DFT results

According to r2SCAN+rVV10, a C atom (in C6O5W; bonded to W, and to 2 Si and 2 Ti of the surface) of reacted W(CO)6 (split into C6O5W (on Si and Ti) and O (on Si and Ti)) on bare C54-TiSi2(001) (coverage 0.64 per nm²) (remark: the thin slab distorts; the surface is metastable, as it has a lower form; other products may be lower) has an interatomic distance between bonded C and W atoms of 2.28 Å, a length of the shortest bond from carbon to surface silicon of 1.83 Å, a maximum C–Si bond distance to the substrate of 1.84 Å, a length of the shortest bond from carbon to surface titanium of 2.21 Å, a maximum C–Ti bond distance to the substrate of 2.50 Å and a height above the topmost non-hydrogen atom of the adsorbate-free surface of 0.8 Å.